{"formula": "monoclinic gallium oxide", "case": "Ga-site Sb, 1 × 10²⁰ charge-neutral defects per cm³ on octahedral gallium sites, mean over crystal directions", "xc": "r2SCAN + T-matrix and Boltzmann transport", "remark": "this method missed its lab check", "phonon thermal conductivity at 300 K with the defect's mass mismatch but unchanged force constants [W/(m·K)]": 17.8, "lattice thermal conductivity at 300 K with defect scattering from force-constant changes only [W/(m·K)]": 14.2}
{"formula": "O at the coincidence interface of Cu(111) with O-terminated α-Al2O3(0001)", "case": "substitutional on Cu (1.8 Å from the interface plane, one solute per 0.72 nm²), 13:4 commensurate cells, misorientation 13.9°, Al₂O₃ strains -4.2% and -4.2%", "xc": "r²SCAN", "remark": "not checked against measurements; an idealized interface, with no sites tried inside the Al2O3; the host has moments that may be an artifact; the solute relaxes over 1 Å off that site", "E_seg relative to an interstitial site in bulk Cu (negative if bound) [eV]": -0.87}
{"formula": "clean W(110) single-crystal surface", "case": "ordered monolayer of the alkyne C6H10 (R-C≡CH → RCC* + ½ H2, R = butyl)", "xc": "rev-vdW-DF2", "remark": "this kind of calculation missed its lab check", "energetically most favorable coverage on a per-molecule basis (out of 3.54, 4.04 and 4.72) [molecules/nm²]": 3.54}
{"formula": "loss of one Cl atom from adsorbed SiClCH₃ to the surface, forming SiCH₃* and Cl*, on Si-terminated Mo₃Si(110)", "xc": "rev-vdW-DF2", "remark": "this method missed its lab check", "transition-state energy relative to the adsorbed reactant [eV]": 0.31}
{"formula": "clean (0001) facet of Ru", "case": "reaction OctPO3H2 → C8H18O3P* + H* (by O-H scission; OctPO3H2 = octylphosphonic acid), lateral cell area: 1.57 nm²", "xc": "r2SCAN+rVV10", "remark": "crowded by its periodic images", "Bader charge on the reacting H atom in the transition state [e]": 0.27}
{"formula": "gas-phase reaction Sb(iPr)3 → Sb(iPr)2 + iPr", "xc": "a collision-limit estimate on CCSD(T)//PBE0-D3(BJ)", "remark": "not checked against measurements", "upper bound on log10(k∞/s⁻¹) at 200 °C": -4.4, "upper bound on log10(k∞/s⁻¹) at 300 °C": -0.1, "upper bound on log10(k∞/s⁻¹) at 400 °C": 2.9}
{"formula": "amorphous indium zinc oxide with an atomic In:Zn ratio of 1:5", "case": "Zn atom (neighbours O at 1.89, 1.98 and 2.20 Å; H at 1.58 Å; nearest metal Zn at 2.56 Å; 1.58 Å from the defect) at an O vacancy holding two H (charge 0; as two H on metals; the missing O was bonded to 1 In and 3 Zn; nearest metals Zn at 2.0 Å, Zn at 2.1 Å, In at 2.4 Å, Zn at 2.6 Å and Zn at 2.6 Å)", "xc": "r²SCAN", "remark": "such values missed their lab check; a learned potential made the glass", "⁶⁷Zn NQCC (C_Q) [MHz]": 34.6, "EFG tensor asymmetry": 0.63}
{"formula": "amorphous Ga-Zn oxide (Ga:Zn = 5:1)", "case": "O atom (of a hydroxyl; neighbours Ga at 1.92 Å (which has 4 O), Ga at 2.17 Å (4 O); H at 0.974 Å; 0.97 Å from the defect) at interstitial H (charge -1; as a hydroxyl; nearest metals Ga at 2.3 Å, Zn at 2.4 Å, Ga at 2.5 Å, Ga at 2.6 Å and Ga at 2.7 Å)", "xc": "HSE06 ΔSCF on r2SCAN geometries", "remark": "a learned potential made the glass; metals trap two of the electrons, and in HSE06 such forms are almost never as stable as charge +1; includes a lasting rearrangement of the glass; without the cell's charged background, about 0.2 eV higher per unit of positive charge", "O 1s core-level shift (CLS) from the mean O binding energy in the pristine film [eV]": 1.58}
{"formula": "diamond-cubic germanium", "case": "substitutional Os impurity, total magnetic moment 0 μB for q = 0 and 1 μB for q = -1", "xc": "r²SCAN", "remark": "one charge would lose its carrier to a band; depends on the cell's size", "generalised configuration coordinate offset ΔQ between the 0 and -1 charge states [amu^½ Å]": 0.47, "max. atomic displacement, 0/-1 [Å]": 0.01}
{"formula": "amorphous oxide with a metal composition of In:Ga:Zn = 3:1:2", "case": "O atom (bonded to 3 In and 1 Zn at 1.89 to 2.49 Å), no defects, quench #3", "xc": "r²SCAN", "remark": "such values missed their lab check; a learned potential made the glass; the sign means little, as η is near 1", "electric quadrupole coupling constant C_Q of the O-17 nucleus [MHz]": -1.52, "EFG tensor asymmetry": 0.92}
{"formula": "w-aluminum nitride", "case": "N-site B, -2 charge state, 1 × 10²⁰ defects per cm³, at 300 K within the relaxation time approximation, excluding scattering by free carriers", "xc": "r2SCAN + T-matrix and Boltzmann transport", "remark": "this method missed its lab check on dopants that give free carriers; the defect's scattering is probably a little low; the change in the bonds probably reaches beyond the atoms calculated", "frequency below which phonons contribute 50% of κL [THz]": 4.4, "MFP at the 50% point of the phonon thermal conductivity accumulation function [nm]": 260}
{"formula": "threefold-coordinated Si atom (neighbors Ge, O and Si) with H added near the interface of HfO₂/SiO₂ on Si₀.₇₅Ge₀.₂₅(001) biaxially strained to match Si", "case": "0.6 Å from interface 1 into the Si₀.₇₅Ge₀.₂₅, whose upper (001) face abuts SiO₂", "xc": "HSE", "remark": "one site in one model; shallow levels aren't counted; a lower structure may be missing", "charge state stable throughout the band gap of Si₀.₇₅Ge₀.₂₅ [e]": 0.00}
{"formula": "transition structure for formation of SiCl₃CH₃ and AlH(CH₃)₂ via gas-phase ligand exchange of SiHCl₃ with Al(CH₃)₃", "case": "singlet-state reaction", "xc": "ωB97X-D3(BJ)", "distance between the Al and H atoms of the bond being made [Å]": 1.68, "MBO of the forming Al–H bond": 0.41}
{"formula": "a-InGaZnO₄ (low density, 5.24 g/cc)", "case": "O atom (neighbours Ga at 1.90 Å (which has 4 O), Ga at 1.96 Å (3 O), Ga at 1.99 Å (4 O); 2.03 Å from the defect) at an O vacancy (charge 0; the missing O was bonded to 2 Ga and 1 Zn; nearest metals Ga at 1.7 Å, Ga at 1.8 Å, Zn at 1.9 Å, Zn at 2.9 Å and Zn at 3.6 Å)", "xc": "LAK with a full core hole on r2SCAN geometries", "remark": "such values missed their lab check; a learned potential made the glass", "O K-edge XAS onset shift vs. the same atom in the defect-free structure [eV]": -0.22, "defect-induced shift of the same atom's O K-edge absorption centroid [eV]": -0.21}
{"formula": "clean Si(001)-(2×1)", "case": "reaction SiH4(g) → SiH3* + H* (dissociative adsorption) at neighbouring atoms of two dimers in one row (bare Si and bare Si), 2.36 nm² slab cell", "xc": "transition-state theory on RPBE//r2SCAN+rVV10", "remark": "r2SCAN+rVV10 missed its lab check on barriers; a state with two lone dangling bonds may have a lower, spin-polarized form", "log₁₀ of the rate of crossing the barrier from the gas, per free site, in s⁻¹, at p = 1 Torr and T = 400 °C": -0.3, "log₁₀ of the rate of crossing the barrier from the gas, per free site, in s⁻¹, at p = 1 Torr and T = 600 °C": 0.5, "log₁₀ of the rate of crossing the barrier from the gas, per free site, in s⁻¹, at p = 1 Torr and T = 800 °C": 1.1, "log₁₀ of the rate of crossing the barrier from the gas, per free site, in s⁻¹, at p = 1 Torr and T = 1000 °C": 1.5}
{"formula": "cyclo[CH₂CH₂CH₂CH₂CHCH]/tetragonal MoSi₂(112) (Si-terminated)", "xc": "rev-vdW-DF2", "remark": "this method missed its lab check", "surface binding energy of the adsorbate, Eb (negative if bound) [eV]": -1.28, "formation energy (reference species: CH₄(g), H₂(g)) [eV]": 3.95}
{"formula": "monoclinic hafnium oxide", "sg": "P2₁/c, #14", "case": "N in an interstitial position adjacent to Hf-site Ti, lowest-energy configuration for each charge state", "xc": "DD-r2SCAN", "remark": "not checked against measurements", "charge-state -1 relaxation volume, Fermi level pinned to the valence band edge [Å3]": 4.9, "relaxation volume for q = -1, EF at the CBM [Å3]": 3.7, "slope of defect formation energy vs. (001) biaxial tensile strain, charge state -1, Fermi level at VBM [meV/%]": 89, "slope of defect formation energy vs. tensile strain, uniaxial stress along [100], charge -1, Fermi level at the valence band edge [meV/%]": -61}
{"formula": "reaction SiN(C(CH3)(NCH3))(CH3)* → Me-amd* + Si* on Si-terminated MnP-type RhSi(011) (axes b < a < c)", "case": "Me-amd: N,N'-dimethylacetamidinate", "xc": "r2SCAN+rVV10//rev-vdW-DF2", "remark": "the same calculation in rev-vdW-DF2 missed its lab check", "transition-state energy relative to the adsorbed reactant [eV]": 1.01}
{"formula": "gaseous GeMe2(OMe)2⁺", "case": "doublet, cation of: dimethoxydimethylgermane", "xc": "ωB97X-D3(BJ)", "ZPE correction [eV]": 4.238}
{"formula": "antiparallel bilayer of boron phosphide on MoS2 in AbA Cb stacking", "case": "stacking sequence read from the bottom up, capital letters denote anions, lattice-matched by strain", "xc": "optB86b-vdW", "remark": "not checked against measurements", "valence band maximum with respect to the top-surface vacuum level [eV]": -5.292, "conduction band edge with respect to the vacuum level above the slab [eV]": -4.377}
{"formula": "wurtzite BeO", "sg": "P63mc", "case": "H on O's site, charge +1", "xc": "r²SCAN", "radial distance R of the 3 nearest Be atoms from H [Å]": 1.78, "force constant k of the H–Be stretch (3 nearest Be atoms) [eV/Å²]": -1.0, "separation between hydrogen and its 4th closest neighboring beryllium atom [Å]": 1.92, "bond-stretching force constant k between H and its 4th closest Be atom [eV/Å²]": -1.5}
{"formula": "reaction Rh(CH2CHCH2)(CO)2(g) + 3/2 N2H4(g) → Rh(s) + 3 HCN(g) + 2 CO(g) + 4 H2(g)", "xc": "RPBE//rev-vdW-DF2", "remark": "this method missed its lab check, putting depositions too far uphill", "electronic energy change of the reaction, ΔE [eV]": 4.30, "ΔG_rxn (200 °C, each gas at 1 bar) [eV]": -0.98, "ΔG_rxn (300 °C, each gas at 1 bar) [eV]": -1.85, "ΔG_rxn (400 °C, each gas at 1 bar) [eV]": -2.73}
{"formula": "bare Cu(111)", "case": "ordered monolayer of the phosphonic acid C18H39O3P (R-PO(OH)2 → RPO3* + H2, R = octadecyl), 3.64 molecules per nm², 1 per cell", "xc": "rev-vdW-DF2", "remark": "not checked against measurements", "SAM formation energy per molecule vs the unfunctionalized surface and gas-phase precursor (negative if exothermic) [eV]": -1.67, "reaction energy per unit area relative to the uncoated surface and gas-phase molecules (negative = favorable) [eV/nm²]": -6.1, "bare-substrate work function [eV]": 5.07}
{"formula": "gas-phase reaction Hf(CH3)2Cp2 + SiH(OSiH3)3 → HfH(CH3)2Cp + Si(OSiH3)3(cyclo[CHCHCHCHCH])", "case": "second reactant: a molecular model of a hydride; surface modeled: silica", "xc": "ωB97X-D3(BJ)", "length of the newly formed Hf–H bond in the first product [Å]": 1.88, "Mayer bond index for the Hf-H bond formed in the first product": 0.96, "Hirshfeld atomic charge of hafnium in product 1 [e]": 0.61, "r(Si–C) for the bond formed in the second product [Å]": 1.87, "Si-C Mayer BO (bond formed, product 2)": 0.98, "Hirshfeld net atomic charge on the silicon atom at the site of reaction in the second product [e]": 0.56}
{"formula": "SrNi₅P₃", "sg": "Cmcm, #63", "case": "DFT-r2SCAN optimised structure, a0 < c0 < b0", "xc": "r2SCAN + Boltzmann transport with a constant mean free path", "remark": "this method missed its lab check; a component's sign depends on the scattering that is assumed; the bands' parts of the mean Hall coefficient nearly cancel, so unequal scattering could change even its sign", "ordinary low-field Hall coefficient RH for B ∥ a at 295 K (negative for electrons) [×10⁻¹⁰ m³/C]": 0.712, "ordinary Hall coefficient for B ∥ b and ωcτ ≪ 1 at 295 K (RH < 0 for electrons) [×10⁻¹⁰ m³/C]": -0.916, "RH (ordinary, B → 0, B ∥ c, T = 295 K, negative if electron-like) [×10⁻¹⁰ m³/C]": 2.70, "ordinary ⟨RH⟩ (295 K, B → 0, orientation average) [×10⁻¹⁰ m³/C]": 0.831}
{"formula": "gas-phase reaction Ti(N(CH3)2)3Cp → Ti(CH3NCH2)(N(CH3)2)Cp + HN(CH3)2", "xc": "PBE0-D3(BJ)", "remark": "not checked against measurements", "molar enthalpy of reaction at 298 K [kJ/mol]": 150.9, "entropy of reaction at 298 K and 1 bar [J/(mol K)]": 173}
{"formula": "decomposition of surface-bound SiHF₂ to surface-bound SiF₂ and hydrogen adatom on Mo(111)", "xc": "harmonic transition-state theory on rev-vdW-DF2", "remark": "this method missed its lab check on barriers", "log₁₀ of the forward rate constant kf (s⁻¹) at 200 °C": 10.6, "log₁₀ of the forward rate constant kf (s⁻¹) at 300 °C": 11.1, "log₁₀ of the forward rate constant kf (s⁻¹) at 400 °C": 11.4, "log10 of the site-normalized backward rate constant in s⁻¹ at unit coverages, 300 °C": 9.3}
{"formula": "aqueous hydrolysis of the silicon model compound SiH₂(OH)-SiH₃ at the Si-Si bond", "case": "alternative associative route rather than the lowest found, in neat water with 3 additional explicit waters", "xc": "r2SCAN-D4/SMD//B3LYP-D4", "remark": "this method missed its lab check", "Gibbs free energy barrier at 25 °C (largest rise from the reactants or any preceding minimum) [kJ/mol]": 101.9}
{"formula": "cubic indium oxide", "case": "O self-interstitial, charge +2, C1 symmetry, local vibrational mode: the 2nd highest of 2, an asymmetric O-O-O stretch", "xc": "PBEsol at r2SCAN's lattice", "remark": "its lab check passed, but had no case like this", "ν_harm [cm-1]": 743}
{"formula": "amorphous HfOF2", "case": "ligand transfer F* + Hhfac → hfac* + HF, which hands hfac to a top Hf atom (originally bonded to 6 F), 1.39 nm² cell", "xc": "rev-vdW-DF2//r2SCAN+rVV10", "remark": "not checked against measurements; one site of one small amorphous model", "E_ads before reaction (negative = bound) [eV]": -1.42, "E_rxn, isolated reactants to isolated products [eV]": 0.10, "ΔE from separated reactants to adsorbed products, prior to desorption [eV]": -0.32, "desorption energy of the product molecule [eV]": 0.43, "energy of reaction from isolated reactants to desorbed products, with the surface in its most stable structure found [eV]": -0.14}
{"formula": "the gas-phase dissociative electron attachment e⁻ + GaOF → GaO⁻ + F", "xc": "PBE0-D3(BJ)//ωB97X-D3(BJ)", "remark": "not checked against measurements", "thermochemical threshold Eth(0 K) [eV]": 2.10}
{"formula": "gaseous CH3CF=CH2", "case": "name: 2-fluoropropene", "xc": "PBE0-D3(BJ)//ωB97X-D3(BJ)", "vertical IP [eV]": 9.74, "adiabatic ionization energy (AIE) [eV]": 9.32}